HSE06 hybrid DFT gives Be_O in pyrite-type magnesium dioxide (3.12% Be) a lattice constant a of 4.870 Å, a mean distance from the doped site to its nearest neighbour of 1.379 Å and a change in volume per atom of 2.257 %.

r2SCAN meta-GGA predicts that SrRu2IrGa4 (R-3m) has a lattice constant a of 4.214 Å and a lattice constant c of 27.80 Å.

r2SCAN meta-GGA predicts that Ag_Ru in monoclinic Ru1 Si2 Ta2 (C2/m) (1 in 6) has a lattice constant a of 8.834 Å, a lattice constant b of 8.819 Å, a lattice constant c of 3.831 Å, a mean distance from the doped site to its 4 nearest neighbours of 2.563 Å and a change in volume per atom of -0.085 %.

r2SCAN meta-GGA predicts that trigonal Al1 Cu1 Ti2 (P3m1) has a lattice constant a of 2.842 Å and a lattice constant c of 17.64 Å.